When FeAl3N4 in P63mc (temperature: 300) is calculated with Boltzmann equation in r2SCAN, the mean width of the phonons, as a share of their frequency, at 300 K by the Boltzmann equation in r2SCAN is 0.27 % and the share of the lattice thermal conductivity that is tunnelling between modes at 300 K by the Boltzmann equation in r2SCAN is 0.40 %.
When Li3Ti4Ni4In3Sn in R3m, rhombohedral is calculated with r2SCAN+rVV10, the density is 6.83 g/cm³, the energy above competing phases is 53 meV/atom and the cohesive energy is 4.10 eV/atom.
When Mg2IrSn in P63/mmc, hexagonal is calculated with r2SCAN meta-GGA, the spin polarisation of the current, negative for the minority spin is 0.00 %, the lowest plasma frequency of any direction is 2.39 eV, the highest plasma frequency of any direction is 5.67 eV, the resistivity times mean free path is 15.9 10⁻¹⁶ Ω m², the resistivity times mean free path, along the best axis is 12.4 10⁻¹⁶ Ω m² and the resistivity times mean free path, along the worst axis is 37.0 10⁻¹⁶ Ω m².
We ran r2SCAN meta-GGA on Ni14O15 in C2/m, monoclinic and found that its net moment is 0.00 μB per atom.